NH2NH adsorbed on Ru(0001) precovered with 1.3 dmbd per nm², 1.59 nm² cell, dmbd: 2,3-dimethylbutadiene by r2SCAN+rVV10//rev-vdW-DF2 (remark: the same calculation in rev-vdW-DF2 missed its lab check on clean surfaces) => formation energy (against NH3(g) and H2(g)) 0.33 eV
one N atom replacing one O atom in amorphous Ga-Zn oxide (Ga:Zn atomic ratio 5:1), at an O site originally bonded to Ga at 1.83 Å, Ga at 1.84 Å, Ga at 1.92 Å, Fermi level at the conduction band minimum, against ½N2 and ½O2 by DFT-HSE06 (remark: a learned potential made the glass; not checked against measurements, and a related check on crystals missed; one site in one model) => formation energy (charge +1) 6.78 eV, formation energy (charge -1) 2.77 eV
MoO((CH3)3CN)/Mo(321) by optB88-vdW//rev-vdW-DF2 (remark: the same calculation in rev-vdW-DF2 missed its lab check) => formation energy (against Mo(s), CH4(g), NH3(g), H2O(g) and H2(g)) -0.85 eV
CHCHCHCHCHC* on Rh(111) by r2SCAN+rVV10//rev-vdW-DF2 (remark: the same calculation in rev-vdW-DF2 missed its lab check; the slab's lower magnetic state isn't used) => formation energy (against CH4(g) and H2(g)) 5.60 eV
H/C54-TiSi2(111) (Si-terminated, 18.4 preadsorbed Si/nm²), 1.36 nm² cell by RPBE//rev-vdW-DF2 (remark: the same calculation in rev-vdW-DF2 missed its lab check on clean surfaces; the surface itself rearranges; the layer rearranges into a lower form than its reference; an adsorbed state may be short-lived; the layer is metastable) => formation energy (against H2(g)) -0.74 eV, change in adsorption energy from the clean surface (positive if weaker) -0.61 eV
amorphous indium zinc oxide (In:Zn = 1:2 in atomic ratio) with interstitial oxygen, at a site where it rests at charge 0 as a peroxide ion, with O bonded to Zn at 1.99 Å, In at 2.13 Å, Zn at 2.45 Å, and O bonded to Zn at 2.08 Å, In at 2.30 Å, In at 2.31 Å, Fermi level at the conduction band minimum, against ½O2 by HSE06 (relaxed in HSE06) (remark: a learned potential made the glass; not checked against measurements, and a related check on crystals missed; one site in one model; includes a lasting rearrangement of the glass) => formation energy (charge -2) -0.80 eV
O2 interstitial in amorphous InGaZnO4 with a low mass density of 5.24 g cm⁻³, at a site beside a void where it rests at charge 0 as a triplet O2 molecule, with O bonded to no metal, and O bonded to no metal, Fermi level at the conduction band minimum, against O2 gas by DFT-r2SCAN (remark: a learned potential made the glass; not checked against measurements, and a related check on crystals missed; without dispersion; one site in one model) => formation energy (charge 0) -0.11 eV, formation energy (charge -1) -0.26 eV, formation energy (charge -2) -0.30 eV
Al/Ir-terminated IrAl(110) with adsorbed Al(CH3)Cl by rev-vdW-DF2 (remark: this method missed its lab check) => formation energy (against Al(s), CH4(g), HCl(g) and H2(g)) -2.41 eV
CH2C(CH)C(CH2)CH2 on the Al-terminated (100) surface of RuAl by rev-vdW-DF2 (remark: this method missed its lab check) => formation energy (against CH4(g) and H2(g)) 5.87 eV
Cl_O defect in a-In-Ga-Zn-O with a cation ratio of In:Ga:Zn = 2:2:1, at an O site originally bonded to Ga at 1.86 Å, In at 2.09 Å, In at 2.23 Å, Fermi level at the conduction band minimum, against ½Cl2 and ½O2 by DFT-r2SCAN (remark: a learned potential made the glass; not checked against measurements; one site in one model; in a larger cell the conduction band may take its electrons; the ion has left its site, so it's more like an interstitial near a neutral vacancy) => formation energy (charge -1) 2.20 eV
BO adsorbed on Si-terminated tetragonal WSi2(112) by optB88-vdW//rev-vdW-DF2 (remark: the same calculation in rev-vdW-DF2 missed its lab check) => formation energy (against BH3(g), H2O(g) and H2(g)) -1.72 eV
Ir(CO)2 adsorbed on Ir(211) by r2SCAN+rVV10//rev-vdW-DF2 (remark: the same calculation in rev-vdW-DF2 missed its lab check) => formation energy (against Ir(s), CH4(g), H2O(g) and H2(g)) 1.71 eV
CH3NH on the Si-terminated (111) surface of CoSi2 by r2SCAN+rVV10//rev-vdW-DF2 (remark: the same calculation in rev-vdW-DF2 missed its lab check) => formation energy (against CH4(g), NH3(g) and H2(g)) -0.11 eV
CH3C(CH2)NCHCNC/δ-Ni2Si(100) (Ni-terminated, axes b < a < c) by r2SCAN+rVV10//rev-vdW-DF2 (remark: the same calculation in rev-vdW-DF2 missed its lab check) => formation energy (against CH4(g), NH3(g) and H2(g)) 8.81 eV
O vacancy holding two H in amorphous In-Ga-Zn oxide (In:Ga:Zn = 1:1:4), mean over sites, Fermi level at the conduction band minimum, against ½O2 and ½H2 by DFT-HSE06 (remark: a learned potential made the glass; not checked against measurements) => formation energy (charge +2) 2.81 eV, formation energy (charge 0) 3.64 eV
amorphous indium zinc oxide (In:Zn = 1:3 in atomic ratio) with interstitial fluorine, at a site where it rests at charge -1 as a fluoride ion, with F bonded to Zn at 2.05 Å, Zn at 2.05 Å, In at 2.19 Å, Fermi level at the conduction band minimum, against ½F2 by DD-PBE0 (remark: a learned potential made the glass; not checked against measurements; one site in one model) => formation energy (charge -1) -2.87 eV
N on O's site in amorphous In-Ga oxide (In:Ga = 1:1), at an O site originally bonded to Ga at 1.82 Å, In at 2.03 Å, Ga at 2.11 Å, Fermi level at the conduction band minimum, against ½N2 and ½O2 by DFT-r2SCAN (remark: a learned potential made the glass; not checked against measurements, and a related check on crystals missed; one site in one model; includes a lasting rearrangement of the glass) => formation energy (charge -1) 3.86 eV
Al(ads) on W(110) by rev-vdW-DF2 (remark: this method missed its lab check) => formation energy (against Al(s)) -0.61 eV
TiC (Fm-3m), neutral C vacancy by optB86b-vdW on r2SCAN geometries (remark: not checked against measurements) => formation energy (against diamond) 0.86 eV
interstitial O in amorphous In-Ga-Zn oxide (In:Ga:Zn = 2:1:2), at a site where it rests at charge 0 as a peroxide ion, with O bonded to Zn at 1.95 Å, In at 2.14 Å, and O bonded to In at 2.17 Å, In at 2.34 Å, Fermi level at the conduction band minimum, against ½O2 by DFT-HSE06 (remark: a learned potential made the glass; not checked against measurements, and a related check on crystals missed; a single hole may be bound too weakly; one site in one model) => formation energy (charge -1) 0.81 eV
Cl_O defect in a-In-Ga-Zn-O with a cation ratio of In:Ga:Zn = 4:2:3, at an O site originally bonded to Zn at 2.08 Å, In at 2.11 Å, In at 2.18 Å, In at 2.21 Å, Fermi level at the conduction band minimum, against ½Cl2 and ½O2 by DFT-r2SCAN (remark: a learned potential made the glass; not checked against measurements; one site in one model; in a larger cell the conduction band may take its electrons) => formation energy (charge -1) 4.11 eV
SiCl2I adsorbed on Si-terminated TiSi(210) (axes b < c < a) by rev-vdW-DF2 (remark: this method missed its lab check; some starts fell apart, so it may be short-lived) => formation energy (against HCl(g), SiH4(g), HI(g) and H2(g)) -4.18 eV
single vacancy at the (210) surface of face-centered cubic copper, ideal cut by DFT-PBEsol (remark: not checked against measurements; this ideal face wouldn't be stable in equilibrium) => formation energy (against the bulk) 0.06 eV
SiH3SiH2SiH2 adsorbed on Mo/Si-terminated tetragonal MoSi2(110) by RPBE//rev-vdW-DF2 (remark: the same calculation in rev-vdW-DF2 missed its lab check; a bond is so stretched that an adsorbate may be little more than its pieces) => formation energy (against SiH4(g) and H2(g)) -1.58 eV
Al(dmap) adsorbed on Al-terminated θ-CuAl2(001) precovered with 2.7 dmap per nm², 1.83 nm² cell, dmap: 1-dimethylamino-2-propoxide by optB88-vdW//rev-vdW-DF2 (remark: the same calculation in rev-vdW-DF2 missed its lab check on clean surfaces; the surface itself rearranges; the search may have missed a lower arrangement of the layer) => formation energy (against Al(s), CH4(g), H2O(g), NH3(g) and H2(g)) 3.95 eV
SiClCH3 adsorbed on Si-terminated MnP-type RhSi(011) (axes b < a < c) by RPBE//rev-vdW-DF2 (remark: the same calculation in rev-vdW-DF2 missed its lab check; some starts fell apart, so it may be short-lived) => formation energy (against CH4(g), SiH4(g), HCl(g) and H2(g)) -0.92 eV